Computed values

[harmonic transition-state theory on optB88-vdW//rev-vdW-DF2] reaction Ir(EtCp)(chd)* + H* → Ir(chd)* + EtCpH* on Ir(100), EtCpH: 1-ethylcyclopentadiene, chd: 1,3-cyclohexadiene (remark: the same calculation in rev-vdW-DF2 missed its lab check on barriers; an adsorbed state has a lower form, perhaps behind a barrier; only an estimate, as no saddle converged): log₁₀(k_1/s⁻¹), forward step, per site with θ = 1 for each adsorbed reactant, T = 200 °C = 10.0, log₁₀(k_1/s⁻¹), forward step, per site with θ = 1 for each adsorbed reactant, T = 300 °C = 10.3, log₁₀(k_1/s⁻¹), forward step, per site with θ = 1 for each adsorbed reactant, T = 400 °C = 10.5
[harmonic transition-state theory on rev-vdW-DF2] the reaction Rh(CH2CHCH2)(CO)2* → Rh(CH2CHCH2)(CO)* + CO* on Al/Rh-terminated RhAl(110) precovered with 5.9 CH3 per nm², 1.01 nm² cell (remark: this method missed its lab check on clean surfaces' barriers; the saddle has no imaginary mode on a rigid slab; may be too fast, as any rise to the separated fragments isn't counted): log10 k_fwd (s⁻¹) at 200 °C = 8.9, log10 k_fwd (s⁻¹) at 300 °C = 9.6, log10 k_fwd (s⁻¹) at 400 °C = 10.1, log10(s_r) at 300 °C, with s_r the reactive sticking coefficient without blocking by the layer = 0.0
[harmonic transition-state theory on optB88-vdW//rev-vdW-DF2] the reaction Al(CH3CH(CH2)CH3)3* → Al(CH3CH(CH2)CH3)2* + CH3CH(CH2)CH3* on Al/Ni-terminated NiAl(110) precovered with 3.0 (EtCp) per nm², 1.64 nm² cell (remark: the same calculation in rev-vdW-DF2 missed its lab check on clean surfaces' barriers; only an estimate, as no saddle converged; may be too fast, as any rise to the separated fragments isn't counted): log10 k_fwd (s⁻¹) at 200 °C = -18.2, log10 k_fwd (s⁻¹) at 300 °C = -13.1, log10 k_fwd (s⁻¹) at 400 °C = -9.5, log10(s_r) at 300 °C, with s_r the reactive sticking coefficient without blocking by the layer = -21.7
[harmonic transition-state theory on r²SCAN+rVV10//rev-vdW-DF2] the reaction Si2H6* → 2 SiH3* on Mo(110) precovered with 7.1 F per nm², 1.12 nm² cell (remark: the same calculation in rev-vdW-DF2 missed its lab check on clean surfaces' barriers; the layer rearranges into a higher form than its reference, and a lower one may exist; an adsorbate has partly split; an adsorbed state may be short-lived; it may split as it lands; no saddle, and the path may rise further): log10 k_fwd (s⁻¹) at 200 °C = 8.3, log10 k_fwd (s⁻¹) at 300 °C = 9.1
[harmonic transition-state theory on r²SCAN+rVV10//rev-vdW-DF2] the reaction CH2CHCHCCH2* → CH2CCHCCH2* + H* on Al/Cu-terminated η2-CuAl(001) (axes b < c < a) (remark: the same calculation in rev-vdW-DF2 missed its lab check on barriers): log10 k_fwd (s⁻¹) at 200 °C = -1.1, log10 k_fwd (s⁻¹) at 300 °C = 1.4, log10 k_fwd (s⁻¹) at 400 °C = 3.1, log₁₀(k_−1/s⁻¹), reverse step, per site with θ = 1 for each reacting adsorbate, T = 300 °C = 7.3, log10 of the fraction of gas-phase collisions with the surface that lead to reaction at 300 °C = 0.0
[harmonic transition-state theory on optB88-vdW//rev-vdW-DF2] the reaction SiHI2* → SiI2* + H* on Si-terminated Mo5Si3(110) (remark: the same calculation in rev-vdW-DF2 missed its lab check on barriers): log10 k_fwd (s⁻¹) at 200 °C = 6.7, log10 k_fwd (s⁻¹) at 300 °C = 7.9, log10 k_fwd (s⁻¹) at 400 °C = 8.7, log₁₀(k_−1/s⁻¹), reverse step, per site with θ = 1 for each reacting adsorbate, T = 300 °C = 6.0
[harmonic transition-state theory on r²SCAN+rVV10//rev-vdW-DF2] elementary step H2* → 2 H* on the Al/Sc-terminated (111) surface of Al3Sc bearing 4.3 preadsorbed N(CH3)2 per nm², surface cell area 1.16 nm² (remark: the same calculation in rev-vdW-DF2 missed its lab check on clean surfaces' barriers): log10 k_fwd (s⁻¹) at 200 °C = 8.4, log10 k_fwd (s⁻¹) at 300 °C = 9.1, log10 k_fwd (s⁻¹) at 400 °C = 9.6, log₁₀(k_−1/s⁻¹), reverse step, per site with θ = 1 for each reacting adsorbate, T = 300 °C = 5.8, log10(s_r) at 300 °C, with s_r the reactive sticking coefficient without blocking by the layer = -2.8
[harmonic transition-state theory on rev-vdW-DF2] the reaction Pt(CH3)3(Cp)* → Pt(CH3)3* + (Cp)* on Si-terminated PtSi(011) (axes b < a < c) precovered with 5.7 Cl per nm², 1.58 nm² cell (remark: this method missed its lab check on clean surfaces' barriers; the surface itself rearranges; the layer rearranges into a higher form than its reference, and a lower one may exist; DFT didn't follow the whole path; may be too fast, as any rise to the separated fragments isn't counted): log10 k_fwd (s⁻¹) at 200 °C = 0.4, log10 k_fwd (s⁻¹) at 300 °C = 2.4, log10 k_fwd (s⁻¹) at 400 °C = 3.9, log10(s_r) at 300 °C, with s_r the reactive sticking coefficient without blocking by the layer = -12.0
[harmonic transition-state theory on r²SCAN+rVV10//rev-vdW-DF2] reaction N2H4* → 2 NH2* on Ru(0001) precovered with 1.3 hfac per nm², 1.59 nm² cell, hfac: hexafluoroacetylacetonate (remark: the same calculation in rev-vdW-DF2 missed its lab check on clean surfaces' barriers): log10 k_fwd (s⁻¹) at 200 °C = 6.7, log10 k_fwd (s⁻¹) at 300 °C = 7.9, log10 k_fwd (s⁻¹) at 400 °C = 8.8, log₁₀(k_−1/s⁻¹), reverse step, per site with θ = 1 for each reacting adsorbate, T = 300 °C = -2.9
[harmonic transition-state theory on rev-vdW-DF2] reaction Mo(C6H6)2* → Mo(cyclo[CCHCHCHCHCH])(C6H6)* + H* on Si-terminated tetragonal MoSi2(112) (remark: this method missed its lab check on barriers; the barrier may be too low, as DFT didn't follow the whole path; the barrier may be far too high, as the top wasn't joined to the reactant; no saddle, as the path falls straight to the products): log10 k_fwd (s⁻¹) at 200 °C = 7.8, log10 k_fwd (s⁻¹) at 300 °C = 8.7, log10 k_fwd (s⁻¹) at 400 °C = 9.3, log₁₀(k_−1/s⁻¹), reverse step, per site with θ = 1 for each reacting adsorbate, T = 300 °C = -10.5, log10 of the fraction of gas-phase collisions with the surface that lead to reaction at 300 °C = -0.3
[harmonic transition-state theory on r²SCAN+rVV10//rev-vdW-DF2] the reaction SiH2I2* → SiHI2* + H* on Si-terminated tetragonal WSi2(112) precovered with 6.4 Br per nm², 1.24 nm² cell (remark: the same calculation in rev-vdW-DF2 missed its lab check on clean surfaces' barriers; the surface itself rearranges; the layer has a lower arrangement that the search missed; the layer rearranges into a higher form than its reference, and a lower one may exist): log10 k_fwd (s⁻¹) at 200 °C = -6.2, log10 k_fwd (s⁻¹) at 300 °C = -2.9, log10 k_fwd (s⁻¹) at 400 °C = -0.6
[harmonic transition-state theory on rev-vdW-DF2] adsorbed AlH3I → adsorbed AlH2I + adsorbed H on θ-CuAl2(101) with Al/Cu termination (remark: this method missed its lab check on barriers; no saddle was found on the path): log10 k_fwd (s⁻¹) at 200 °C = 11.8, log10 k_fwd (s⁻¹) at 300 °C = 12.1, log10 k_fwd (s⁻¹) at 400 °C = 12.3, log₁₀(k_−1/s⁻¹), reverse step, per site with θ = 1 for each reacting adsorbate, T = 300 °C = 10.2
[harmonic transition-state theory on RPBE//rev-vdW-DF2] decomposition of adsorbed Rh(cyclo[C(CHCH3)CHCHCHCH])(1,3-cyclohexadiene) to adsorbed Rh(1,3-cyclohexadiene) and adsorbed cyclo[C(CHCH3)CHCHCHCH] on the (211) surface of rhodium, chd: 1,3-cyclohexadiene (remark: an adsorbate's ring lies on the surface, and has nearly left its metal): log10 k_fwd (s⁻¹) at 200 °C = 8.8, log10 k_fwd (s⁻¹) at 300 °C = 9.4, log10 k_fwd (s⁻¹) at 400 °C = 9.9
[harmonic transition-state theory on rev-vdW-DF2] Ni(CO)4(ads) → Ni(CO)3(ads) + CO(ads) on NiSi2(111) (Si termination, I precoverage 5.2 nm⁻²), surface cell area 1.15 nm² (remark: this method missed its lab check on clean surfaces' barriers; only an estimate, as no saddle converged; may be too fast, as any rise to the separated fragments isn't counted): log10 k_fwd (s⁻¹) at 200 °C = 1.1, log10 k_fwd (s⁻¹) at 300 °C = 2.7, log10 k_fwd (s⁻¹) at 400 °C = 3.8, log10(s_r) at 300 °C, with s_r the reactive sticking coefficient without blocking by the layer = -10.8
[harmonic transition-state theory on RPBE//rev-vdW-DF2] the reaction Si2H6* + F* → SiH3SiH2* + HF* on Si-terminated MnP-type RhSi(011) (axes b < a < c) precovered with 10.1 F per nm², 1.58 nm² cell (remark: the surface itself rearranges; an adsorbed state may be short-lived; the layer has a lower arrangement that the search missed; the barrier may be too high, as the path starts above the reactants' lowest state; the layer rearranges into a lower form than its reference; may include a further rebuilding of the surface; a lower path, on which other bonds change too, may exist): log₁₀(k_1/s⁻¹), forward step, per site with θ = 1 for each adsorbed reactant, T = 200 °C = -18.0, log₁₀(k_1/s⁻¹), forward step, per site with θ = 1 for each adsorbed reactant, T = 300 °C = -12.5, log₁₀(k_1/s⁻¹), forward step, per site with θ = 1 for each adsorbed reactant, T = 400 °C = -8.6
[harmonic transition-state theory on optB88-vdW//rev-vdW-DF2] reaction Zn(Me-amd)(C2H5)* → Zn(Me-amd)* + C2H5* on Ni(111), Me-amd: N,N'-dimethylacetamidinate (remark: the same calculation in rev-vdW-DF2 missed its lab check on barriers; only an estimate, as no saddle converged): log10 k_fwd (s⁻¹) at 200 °C = 7.1, log10 k_fwd (s⁻¹) at 300 °C = 8.1, log10 k_fwd (s⁻¹) at 400 °C = 8.8, log₁₀(k_−1/s⁻¹), reverse step, per site with θ = 1 for each reacting adsorbate, T = 300 °C = 8.8, log10 of the fraction of gas-phase collisions with the surface that lead to reaction at 300 °C = 0.0
[harmonic transition-state theory on r²SCAN+rVV10//rev-vdW-DF2] reaction Ni(iPr-dad)2* → Ni(CH3CH(CH3)NCHCHNC(CH3)CH3)(iPr-dad)* + H* on Ni/Si-terminated NiSi(111) precovered with 7.8 Ni per nm², 1.54 nm² cell, iPr-dad: 1,4-diisopropyl-1,4-diazabutadiene (remark: the same calculation in rev-vdW-DF2 missed its lab check on clean surfaces' barriers; the barrier may be too high, as the path starts above the reactants' lowest state; may be too fast, as any rise to the separated fragments isn't counted): log10 k_fwd (s⁻¹) at 200 °C = 2.1, log10 k_fwd (s⁻¹) at 300 °C = 4.1, log10 k_fwd (s⁻¹) at 400 °C = 5.5, log10 of the fraction of gas-phase collisions with the surface that lead to reaction at 300 °C = 0.0
[harmonic transition-state theory on rev-vdW-DF2] the reaction C2* → 2 C* on Al/Ru-terminated RuAl(110) (remark: this method missed its lab check on barriers): log10 k_fwd (s⁻¹) at 200 °C = 1.5, log10 k_fwd (s⁻¹) at 300 °C = 3.5, log10 k_fwd (s⁻¹) at 400 °C = 4.9, log₁₀(k_−1/s⁻¹), reverse step, per site with θ = 1 for each reacting adsorbate, T = 300 °C = -4.2
[harmonic transition-state theory on rev-vdW-DF2] reaction Co(EtCp)2* → Co(cyclo[C(CHCH3)CHCHCHCH])(EtCp)* + H* on Si-terminated CoSi2(111) precovered with 5.4 Cl per nm², surface cell area 1.49 nm² (remark: this method missed its lab check on clean surfaces' barriers; includes a transfer of charge that depends on the cell, and is probably overstated; may be too fast, as any rise to the separated fragments isn't counted): log10 k_fwd (s⁻¹) at 200 °C = 1.2, log10 k_fwd (s⁻¹) at 300 °C = 3.3, log10 k_fwd (s⁻¹) at 400 °C = 4.7
[harmonic transition-state theory on optB88-vdW//rev-vdW-DF2] the reaction Hf(CH3)(NH2)Cp2* → Hf(CH3)Cp2* + NH2* on Hf/N-terminated HfN(100) (remark: the same calculation in rev-vdW-DF2 missed its lab check on barriers): log10 k_fwd (s⁻¹) at 200 °C = 4.8, log10 k_fwd (s⁻¹) at 300 °C = 6.3, log10 k_fwd (s⁻¹) at 400 °C = 7.4, log₁₀(k_−1/s⁻¹), reverse step, per site with θ = 1 for each reacting adsorbate, T = 300 °C = 10.7
[harmonic transition-state theory on RPBE//rev-vdW-DF2] SiHCl3* → SiCl3* + H* on the Si-terminated NbSi2(10-12) surface with 3.9 N(CH3)2/nm² preadsorbed, surface cell area 1.53 nm² (remark: the surface itself rearranges; the barrier may be too low, as DFT didn't follow the whole path; may be too fast, as any rise to the separated fragments isn't counted; the reactant is unbound in this method, so this means little): log10 k_fwd (s⁻¹) at 200 °C = -1.5, log10 k_fwd (s⁻¹) at 300 °C = 1.0, log10 k_fwd (s⁻¹) at 400 °C = 2.7
[harmonic transition-state theory on r²SCAN+rVV10//rev-vdW-DF2] cleavage of CHNH2* into CNH2* + H* on a D0₂₃ ZrAl3(110) slab terminated by Al (remark: the same calculation in rev-vdW-DF2 missed its lab check on barriers): log10 k_fwd (s⁻¹) at 200 °C = 4.4, log10 k_fwd (s⁻¹) at 300 °C = 5.9, log10 k_fwd (s⁻¹) at 400 °C = 7.0, log₁₀(k_−1/s⁻¹), reverse step, per site with θ = 1 for each reacting adsorbate, T = 300 °C = 6.3
[harmonic transition-state theory on r²SCAN+rVV10//rev-vdW-DF2] the reaction Ni(tmeda)(C2H5)Cl* + H* → Ni(tmeda)Cl* + C2H6* on Al-terminated Ni2Al3(10-11), tmeda: tetramethylethylenediamine (remark: the same calculation in rev-vdW-DF2 missed its lab check on barriers; a bond is so stretched that an adsorbate may be little more than its pieces; a pose with a barely broken bond is lower): log₁₀(k_1/s⁻¹), forward step, per site with θ = 1 for each adsorbed reactant, T = 200 °C = -3.9, log₁₀(k_1/s⁻¹), forward step, per site with θ = 1 for each adsorbed reactant, T = 300 °C = -0.8, log₁₀(k_1/s⁻¹), forward step, per site with θ = 1 for each adsorbed reactant, T = 400 °C = 1.4
[harmonic transition-state theory on RPBE//rev-vdW-DF2] the reaction H2O* + I* → HI* + OH* on Pt(111) (remark: probably too high; no saddle, and the path may rise further): log₁₀(k_1/s⁻¹), forward step, per site with θ = 1 for each adsorbed reactant, T = 200 °C = -9.3, log₁₀(k_1/s⁻¹), forward step, per site with θ = 1 for each adsorbed reactant, T = 300 °C = -5.5, log₁₀(k_1/s⁻¹), forward step, per site with θ = 1 for each adsorbed reactant, T = 400 °C = -2.7